Crystal; Symmetry; Functional; Result
Y4GeTeS2; P2/m; r2SCAN; worst-axis resistivity scaling figure of merit ρ_0 × λ 36.1 ×10⁻¹⁶ Ω m²
AgPd2Ti; P4/mmm; r2SCAN; worst-axis resistivity scaling figure of merit ρ_0 × λ 15.4 ×10⁻¹⁶ Ω m²
Au10Pt2Ca; Fmmm; r2SCAN; worst-axis resistivity scaling figure of merit ρ_0 × λ 23.4 ×10⁻¹⁶ Ω m²
Ag2F3; R-3c; r2SCAN; "worst-axis resistivity scaling figure of merit ρ_0 × λ 37.1 ×10⁻¹⁶ Ω m²; charge-current spin polarization P_j -100 %"
Co4Pt3; I4/mmm; r2SCAN; "worst-axis resistivity scaling figure of merit ρ_0 × λ 13.1 ×10⁻¹⁶ Ω m²; charge-current spin polarization P_j 36 %"
Zr3Rh2Au3; P-62m; r2SCAN; worst-axis resistivity scaling figure of merit ρ_0 × λ 20.9 ×10⁻¹⁶ Ω m²
Zn17Gd2; R-3m; r2SCAN; worst-axis resistivity scaling figure of merit ρ_0 × λ 22.1 ×10⁻¹⁶ Ω m²
Sc6SiAs2S3; C2/m; r2SCAN; worst-axis resistivity scaling figure of merit ρ_0 × λ 20.5 ×10⁻¹⁶ Ω m²